DFT results

| crystal | symmetry | case | method | remark | result |
|---|---|---|---|---|---|
| amorphous InZnO_x (In/Zn = 1/5) | - | O atom (bonded to 4 Zn; 2.33 Å from the defect) at an O vacancy holding one H (charge +1; as H on metal; the missing O was bonded to 1 In and 3 Zn; nearest metals Zn at 2.1 Å, Zn at 2.2 Å, Zn at 2.4 Å, In at 2.4 Å and Zn at 3.1 Å) | LAK on r²SCAN geometries | such values missed their lab check; a learned potential made the glass | C_Q(¹⁷O) -2.18 MHz |
| non-crystalline In–Ga–Zn oxide with [In]:[Ga]:[Zn] = 1:2:1 | - | In atom (bonded to 6 O; 3.93 Å from the defect) at an O vacancy holding two H (charge 0; as two H on metals; the missing O was bonded to 2 In, 1 Ga and 1 Zn; nearest metals Zn at 2.1 Å, In at 2.2 Å, Ga at 2.3 Å, In at 2.4 Å and In at 3.3 Å) | LAK on r²SCAN geometries | such values missed their lab check, which had only other elements; a learned potential made the glass; the sign means little, as η is near 1 | ¹¹⁵In quadrupolar coupling constant C_Q 225 MHz |
| the gas-phase oxidative addition Mo(EtCp)2 + NH3 → MoH(EtCp)2(NH2) | - | - | PBE0-D3(BJ)//ωB97X-D3(BJ) | the same calculation in ωB97M-V missed its lab check on transition metals' reaction enthalpies | ΔH_rxn at 298 K -43.1 kJ mol⁻¹ |
| reaction 5 Ti(N(CH3)2)4(g) + 4 SiHCl3(g) → Ti5Si4(s) + 20 CH3NCH2(g) + 6 H2(g) + 12 HCl(g) | - | - | r²SCAN+rVV10//rev-vdW-DF2 | this method missed its lab check, putting depositions too far uphill | reaction energy (electronic) 38.20 eV; free energy of reaction, ΔG_r, at 200 °C and a partial pressure of 1 bar for each gas 15.31 eV; free energy of reaction, ΔG_r, at 300 °C and a partial pressure of 1 bar for each gas 11.25 eV; free energy of reaction, ΔG_r, at 400 °C and a partial pressure of 1 bar for each gas 7.17 eV |
| amorphous Ga-Zn oxide (Ga:Zn = 5:1) | - | O atom (bonded to 1 Ga and 2 Zn; 3.57 Å from the defect) at an O vacancy (charge +2; the missing O was bonded to 2 Ga and 1 Zn; nearest metals Ga at 2.0 Å, Ga at 2.1 Å, Zn at 2.5 Å, Ga at 3.6 Å and Zn at 3.7 Å) | r2SCAN meta-GGA | such values missed their lab check; a learned potential made the glass | C_Q(¹⁷O) 5.12 MHz; quadrupolar asymmetry parameter η_Q 0.40 |
| reaction of Si(GeH3)2(OH)–GeH3 (model compound for SiGe) with HF and the H3O⁺ ion that cleaves the Si–Ge linkage in water | - | 3 further explicit waters, etchant at 1 mol/L, its parts already together, an alternative to the lowest path found, associative path | r²SCAN-D4/SMD//B3LYP-D4 | this method missed its lab check; ωB97M-V's barriers for Ge and SiGe are far above those from measured etch rates | overall free-energy barrier ΔG‡ (25 °C, largest climb from the reactants or any earlier minimum) 106.1 kJ mol⁻¹ |
| amorphous InZnO_x (In/Zn = 1/2) | - | O atom (bonded to 2 In and 2 Zn; 3.43 Å from the defect) at an O vacancy holding two H (charge 0; as two H on metals; the missing O was bonded to 2 In and 1 Zn; nearest metals Zn at 1.8 Å, In at 1.9 Å, In at 2.4 Å, In at 3.1 Å and Zn at 3.6 Å) | r2SCAN meta-GGA | such values missed their lab check; a learned potential made the glass | C_Q(¹⁷O) 1.60 MHz; quadrupolar asymmetry parameter η_Q 0.63 |
| amorphous In-Ga-Zn oxide (In:Ga:Zn = 3:1:1) | - | O atom (bonded to 1 In, 1 Ga and 1 Zn; 2.81 Å from the defect) at an O vacancy holding one H (charge -1; as H on metal; the missing O was bonded to 2 In and 2 Zn; nearest metals Zn at 1.7 Å, In at 1.9 Å, Zn at 2.2 Å, In at 2.4 Å and Zn at 3.3 Å) | HSE06 on r²SCAN geometries | such values missed their lab check; a learned potential made the glass; it may ionize in a larger cell; metals trap two of the electrons, and in HSE06 such forms are almost never as stable as charge +1; the sign means little, as η is near 1 | C_Q(¹⁷O) 3.18 MHz |
| amorphous In2O3 | - | O atom (bonded to 4 In; 3.70 Å from the defect) at an O vacancy holding one H (charge +1; as H on metal; the missing O was bonded to 3 In; nearest metals In at 2.1 Å, In at 2.2 Å, In at 2.3 Å, In at 3.1 Å and In at 3.2 Å) | HSE06 on r²SCAN geometries | such values missed their lab check; a learned potential made the glass | C_Q(¹⁷O) -1.99 MHz |
| Cd-substituted AlSb (F-43m, 1.56% Cd occupancy on the Al site, 2.7×10²⁰ cm⁻³) | - | periodic array of neutral dopants, at the undoped r2SCAN+rVV10 lattice, no spin-orbit coupling | LAK on r²SCAN geometries | the same calculation in HSE06 missed its lab check | hole optical effective mass 0.449 mₑ; unscreened plasma energy ħω_p 0.907 eV |
| a single Bi adatom on Rh(111) | - | unreacted with the surface | RPBE | the same calculation in r2SCAN+rVV10 missed its lab check | single-atom adsorption strength relative to the gas-phase atom (higher = more strongly bound) 3.63 eV |
| Al | Fm-3m | Mn-Ti complex formed by replacing two Al atoms with one Mn and one Ti, 108-site supercell, 2.89 Å apart, on lattice sites 2.82 Å apart, sharing 4 host neighbours, antiparallel moments | PBEsol on rescaled r²SCAN geometries | the same calculation in r2SCAN missed its lab check on indium's pairs in Cu and Ag | E_b (positive if bound) -0.088 eV |
| o-phase Hf0.5Zr0.5O2(100) on an amorphous SiO2 layer | - | Zr atom (bonded to 6 O at 2.02 to 2.32 Å; 2.2 Å from the defect's centre; 6.3 Å into the orthorhombic Hf0.5Zr0.5O2 from the interface) at an O vacancy (charge 0; 4.5 Å into the orthorhombic Hf0.5Zr0.5O2 from the interface) in a stack | r²SCAN ΔSCF on HSE06 geometries | atoms' shifts narrowly missed their lab check; one small model of the interface; the alloy is an ordered stand-in | Zr 3d CLS vs. the same atom with the defect absent -0.91 eV |
| amorphous GaZnO_x (Ga/Zn = 2/1) | - | O atom (bonded to 2 Ga and 1 Zn at 1.83 to 1.95 Å) (the 2nd highest in coupling of 4 such), defect-free, quenched sample 6 | r²SCAN with semicore states | such values missed their lab check; a learned potential made the glass | C_Q(¹⁷O) 5.44 MHz |
| H3PO4-mediated Zr–O bond scission in the ZrO2 model cluster Zr(OH)3-OZr(OH)3 in water | - | 4 further explicit waters, etchant at 1 mol/L, a path on which the metal first binds the new group | PBE0-D3(BJ)/SMD//B3LYP-D4 | this method missed its lab check; a lower path may exist; the metal has fewer neighbors than in many solids, so may react far more easily than its film; the metal may hold too few waters; ωB97M-V's barriers on metals are below measured ones; forms with a further bridge, which can be much lower, were left out | free energy of activation ΔG_act (25 °C, max. rise from reactants or any prior minimum, even off-path) 57.8 kJ mol⁻¹; log10 k (Eyring, per bond, k in s⁻¹, 25 °C, 1 M etchant) 2.7 |
| pristine cobalt (0001) substrate | - | surface Co atom (bonded to 9 Co, and to F of the adsorbate; 0.1 Å above the adsorbate-free surface's top heavy atom; one of 3 alike) beside adsorbed atomic F, coverage 1.19 per nm² | PBEsol ΔSCF on r²SCAN+rVV10 geometries | its lab check passed, but had no case like this; about the mean of a spin-split line | Co 2p3/2 binding energy shift relative to the substrate peak -0.20 eV |
| TaCl5 on hydroxylated wurtzite ZnO(0001) (5.6 bridging OH/nm²) | - | coverage 0.92 per nm², intact | RPBE-D3//r²SCAN+rVV10 | not checked against measurements; the slab has an unscreened polarization field; at best metastable, as a reacted form is lower in r2SCAN+rVV10; a bond of the surface opens | E_slab+ads − E_slab − E_ads,free -3.80 eV |
| CoSi2 | Fm-3m | indium incorporated on the cobalt sublattice, rich limits set by the pure elements or spontaneous vacancies, ignoring other compounds | r2SCAN meta-GGA | not checked against measurements | dissolution energy of In from bulk In (Co-rich) 3.97 eV; dissolution energy of In from bulk In (Si-rich) 2.74 eV |
| 2H-WSe2 | - | oxygen incorporated on the selenium sublattice adjacent to phosphorus incorporated on the selenium sublattice, 2H polytype, at the measured lattice, charge 0, C1 symmetry, atom: the defect's O, with 3 W as neighbours | r2SCAN meta-GGA | - | single-atom spring constant k_max along the stiffest direction with all other atoms clamped 15.3 eV/Å²; on-site IFC (intermediate axis, other atoms fixed) 13.7 eV/Å²; self-force constant along the softest principal axis with the rest of the lattice frozen 13.3 eV/Å² |
| TaBr5 + H2O2 → Ta(OOH)Br4 + HBr (gas-phase protonolysis) | - | - | ωB97M-V//ωB97X-D3(BJ) | this method missed its lab check on transition metals' reaction enthalpies | ΔH_rxn at 298 K -28.3 kJ mol⁻¹; reaction Gibbs free energy (T = 100 °C, p = 1 bar) -23.2 kJ mol⁻¹; reaction Gibbs free energy (T = 200 °C, p = 1 bar) -22.3 kJ mol⁻¹; reaction Gibbs free energy (T = 300 °C, p = 1 bar) -21.6 kJ mol⁻¹; reaction Gibbs free energy (T = 400 °C, p = 1 bar) -21.1 kJ mol⁻¹ |
| wet chemical oxidation of the Al-N bond in AlN (cluster model AlCl2(H2O)-NH2) by aqueous H2O2 | - | 3 further explicit waters, etchant at 1 mol/L, multistep oxidation | PBE0-D3(BJ)/SMD//B3LYP-D4 | this method missed its lab check; B3LYP-D4 and ωB97M-V disagree, so the saddle may be misplaced; the metal has fewer neighbors than in many solids, so may react far more easily than its film; the metal may hold too few waters; ωB97M-V's barriers on metals are below measured ones | overall free-energy barrier ΔG‡ (25 °C, largest climb from the reactants or any earlier minimum) 148.2 kJ mol⁻¹; log10 k (Eyring, per bond, k in s⁻¹, 25 °C, 1 M etchant) -13.2 |
| the aqueous cleavage of the Si-O bond of Si(OSiH3)3-OH (a cluster model of SiO2) by water (helped by ethylenediamine) | - | 3 further explicit waters, etchant at 1 mol/L, a second alternative to the lowest path found, associative path | r²SCAN-D4/SMD//B3LYP-D4 | this method missed its lab check | overall free-energy barrier ΔG‡ (25 °C, largest climb from the reactants or any earlier minimum) 60.8 kJ mol⁻¹ |
| monoclinic HfO2 | P21/c | titanium incorporated on the hafnium sublattice adjacent to zirconium incorporated on the hafnium sublattice, charge -1, spin 1/2, about C1 symmetry, nucleus: Zr with 7 O at 2.03 to 2.29 Å, part of the defect, 3.85 Å from the atom with the most spin | PBEsol on HSE06 geometries | - | ∫(ρ↑ − ρ↓) dV over the atom's Voronoi cell 0.014 electrons |
| zinc-blende AlAs | F-43m | Be on Al's site next to Si on Al's site, in its lowest form at each charge | r2SCAN meta-GGA | not checked against measurements | V_rel (q = 0) -15.4 Å³; lower bound over defect orientations of the formation energy change per unit tensile biaxial strain in the (001) plane, defect charge 0 76 meV/%; maximum dE_f/dε over defect orientations for biaxial tensile strain in the (001) plane, charge state 0 78 meV/%; strain sensitivity of the defect formation energy under [110] uniaxial tensile stress, signed minimum over orientations (q = 0) 37 meV/%; strain sensitivity of the defect formation energy under [110] uniaxial tensile stress, signed maximum over orientations (q = 0) 38 meV/% |
| amorphous Ga-Zn oxide (Ga:Zn = 1:1) | - | Ga atom (bonded to 4 O at 1.81 to 1.87 Å), defect-free, quenched sample 4 | LAK on r²SCAN geometries | such values missed their lab check; a learned potential made the glass | C_Q(⁷¹Ga) 7.2 MHz |
| monoclinic ZrO2 | - | lanthanum incorporated on the zirconium sublattice adjacent to yttrium incorporated on the zirconium sublattice, charge -1, spin 1/2, about C1 symmetry, nucleus: Zr with 7 O at 2.02 to 2.37 Å, 2.08 Å from the atom with the most spin | r²SCAN on HSE06 geometries | this charge is never the stable one; the isotropic part lacks core polarization; in a test radical the isotropic part was over 25% off the all-electron value | anisotropic component (A∥ − A_iso)/2 of the ⁹¹Zr hyperfine tensor -1.15 MHz |
| (001)-oriented tetragonal P4mm BaTiO3 sandwiched between SrO-terminated SrRuO3(001) (bottom) and Ag(001) (top), with the electrodes shorted | - | 17 cation planes thick, ending in TiO2, cubic perovskite SrRuO3 and fcc Ag strained to fit the film, abrupt single-domain model, polarized away from the top interface, reached by spontaneous reversal from the opposite polarity | RPBE on r²SCAN+rVV10 geometries | the same calculation in HSE06 missed its lab check; sensitive to spin; carriers spilled into the film in r2SCAN+rVV10, so barriers and fields reflect a pinned band edge, not the interface | electron injection barrier at the electrode from which the polarization points away -0.03 eV; n-type SBH (polarization into the interface) 0.04 eV; E_F − E_V at the interface that the polarisation points away from 1.95 eV; φ_Bp at the interface where P points from the film into the electrode 1.87 eV |
| TaAs | I41md | freestanding 1.17 nm (001) film, 8 atomic layers, unlike faces with the top one Ta-terminated, with 8.4 O atoms/nm² adsorbed in an ordered layer on the top face, 300 K, current along the less conductive in-plane <100> axis, by projection on atomic spheres | r2SCAN meta-GGA | - | ballistic conductance projected onto layer 6 from the top (As), normalised to the total 2.1 %; ballistic conductance projected onto layer 7 from the top (Ta), normalised to the total 10.0 %; ballistic conductance projected onto layer 8 from the top (As), normalised to the total 12.5 % |
| Ge(110):H | - | neutral Se atom on Ge's site, 1.36 nm² cell | rev-vdW-DF2//r²SCAN+rVV10 | r2SCAN+rVV10 missed its lab check; the dopant has lost some of that site's bonds | energy change on moving the atom from the sixth layer to the top layer -0.71 eV; segregation energy from the sixth atomic layer to the top atomic layer, with that site's H released to the gas as ½ H2 (negative if favourable) -1.08 eV |
| amorphous In-Ga-Zn oxide (In:Ga:Zn = 2:3:1) | - | Ga atom (neighbours O at 1.80, 1.87, 1.87 and 1.88 Å; nearest metal Ga at 3.15 Å; 2.41 Å from the defect) at interstitial H (charge +1; as a hydroxyl; nearest metals Zn at 2.3 Å, Zn at 2.4 Å, Ga at 2.4 Å, Ga at 2.5 Å and In at 3.0 Å) | HSE06 on r²SCAN geometries | such values missed their lab check; a learned potential made the glass; the sign means little, as η is near 1 | C_Q(⁷¹Ga) -20.8 MHz; quadrupolar asymmetry parameter η_Q 0.96 |
| a-Y2Si2O7 | - | one Ar atom, at one cell's bottleneck, in a ring of 3 Y, 2 Si and 5 O atoms, centred 1.37 Å from the nearest atom of the undisturbed glass, closest contact Ar to O 2.49 Å | rev-vdW-DF2 on r²SCAN+rVV10 geometries | not checked against measurements; a learned potential made the glass; bonds of the glass change | energy barrier for permeation from the gas phase to the highest saddle point on the most favourable path through the glass 3.90 eV; activation energy for diffusion, from the most stable site to the top of the easiest path through the glass 3.07 eV |
| SiO2(101) (α-cristobalite, 4.9 single silanols/nm²) | - | band of the antisymmetric Hf-Cl stretch of Cl bonded to Hf (mixed with the torsion of OH bonded to Si; one mode per cell) at the reacting site before the step O-HfCl3* + H2 → O-HfHCl2* + HCl (earlier: HfCl4 binds at O-H and loses Cl as HCl), 1.6 nm² cell | DFT (PBEsol) | not checked against measurements; less sure, as it couples to atoms that were held; rough, from few k-points | IR band intensity per simulation cell (sum over both field directions parallel to the surface) 23 km/mol |